{"compound": "amorphous indium gallium zinc oxide with an atomic ratio of In:Ga:Zn = 1:1:4", "system": "In atom (bonded to 5 O; 3.99 Å from the defect) at interstitial H (charge -1; as H on metal; nearest metals Zn at 1.7 Å, Zn at 1.8 Å, Zn at 2.4 Å, Zn at 2.6 Å and Zn at 2.6 Å)", "method": "DFT (r2SCAN)", "remark": "not checked against measurements; a learned potential made the glass; usually not the lowest form at this charge; without the cell's charged background, about 0.2 eV higher per unit of positive charge; with the core hole its sign may differ", "initial-state In 1s binding-energy shift (relative to its element's mean in the defect-free film) [eV]": 0.04, "initial-state In 1s binding-energy shift (relative to the same atom without the defect) [eV]": 0.02}
{"compound": "Langmuir–Hinshelwood step Zn(C₂H₅)₂F* + RuOF₃* → RuO(C₂H₅)F₃* + Zn(C₂H₅)F* on Ru(0001)", "method": "RPBE//rev-vdW-DF2", "remark": "further bonds break past the saddle", "activation barrier from the separately adsorbed reactants [eV]": 0.86}
{"compound": "reaction Ir(EtCp)(chd)* → Ir(cyclo[C(CHCH3)CHCHCHCH])(chd)* + H* on Ir(111)", "system": "chd: 1,3-cyclohexadiene", "method": "RPBE//rev-vdW-DF2", "remark": "the reactant is unbound in this method, so this means little", "activation barrier from the adsorbed reactant [eV]": 0.77}
{"compound": "diamond cubic Si", "space_group": "Fd-3m", "system": "Zn on Si's site next to interstitial Na, in its lowest form at each charge", "method": "DD-r²SCAN", "transition level above valence band (0/-1) [eV]": 0.29, "pressure coefficient of the transition level's height above the valence band (0/-1) [meV/GPa]": -7, "pressure coefficient of the transition level's depth below the conduction band (0/-1) [meV/GPa]": -10}